CsLiSnBr4Cl2 in C2, -2% biaxial strain in the (001) plane; r2SCAN; energy relative to the unstrained structure: 2.231 meV/atom; average in-plane stress (tensile positive): -0.514 GPa
CsZn4BiAs2 in P4/mmm, -1% uniaxial strain along [001]; HISS; energy relative to the unstrained structure: 0.359 meV/atom; applied uniaxial stress (σ > 0 for tension): -0.447 GPa
ordered Mg0.2Cd0.4Zn0.4S in Imm2, +1% biaxial strain in the (001) plane, other dimensions held; PET-OMat-S (machine-learned potential); energy relative to the unstrained structure: 1.778 meV/atom; average in-plane stress (tensile positive): 1.210 GPa
NbAs2 in C2/m, -3% biaxial strain in the (100) plane; PBEsol; energy relative to the unstrained structure: 27.92 meV/atom; average in-plane stress (tensile positive): -8.838 GPa
TaN in I41md, +0.8% biaxial strain in the (001) plane; r2SCAN; energy relative to the unstrained structure: 3.547 meV/atom; average in-plane stress (tensile positive): 6.736 GPa
MgBiSbF12 in P1, +3% biaxial strain in the (001) plane; r2SCAN+rVV10; energy relative to the unstrained structure: 4.291 meV/atom; average in-plane stress (tensile positive): 1.661 GPa
HgTl2PbCl4 in C2/m, -2% biaxial strain in the (100) plane; r2SCAN+SOC; energy relative to the unstrained structure: 1.943 meV/atom; average in-plane stress (tensile positive): -0.508 GPa
ordered In0.25Ga0.5Al0.25As in Amm2, -1% uniaxial strain along [100]; r2SCAN-L; energy relative to the unstrained structure: 0.643 meV/atom; applied uniaxial stress (σ > 0 for tension): -1.044 GPa
RbKPdBr4 in Pmmm, +2.25% shear strain between [001] and [100]; rSCAN; energy relative to the unstrained structure: 0.379 meV/atom; stress in shear: 0.151 GPa
SnSiO4 in Cmmm, +2% uniaxial strain along [001]; PBEsol; energy relative to the unstrained structure: 4.333 meV/atom; applied uniaxial stress (σ > 0 for tension): 6.963 GPa
InAl2PAs2 in P3m1, +2% uniaxial strain along [0001], other dimensions held; PBEsol; energy relative to the unstrained structure: 3.908 meV/atom; applied uniaxial stress (σ > 0 for tension): 2.638 GPa
InGa2N2As in Imm2, -0.75% biaxial strain in the (001) plane; MACE-MPA-0 (machine-learned potential) (remark: doubtful: it relaxed to a cell whose proportions differ from the given one's by over 8%); energy relative to the unstrained structure: 0.456 meV/atom; average in-plane stress (tensile positive): -0.598 GPa